crystal  space group  system  theory  result
rhombohedral GaInZnO4  R3m  silver-on-gallium substitution (AgGa)  HSE06  nearest-neighbour Ag–O distance, charge state 0 1.95 Å; displacement of Ag from the lattice site in charge state 0 0.02 Å; nearest-neighbour Ag–O distance, charge state -1 2.08 Å; displacement of Ag from the lattice site in charge state -1 0.04 Å
B-Ta2O5  C2/c  interstitial Ag  r2SCAN  nearest-neighbour Ag–O distance, charge state +5 1.96 Å; nearest-neighbour Ag–O distance, charge state +4 1.98 Å; nearest-neighbour Ag–O distance, charge state +2 2.05 Å; nearest-neighbour Ag–O distance, charge state +1 2.09 Å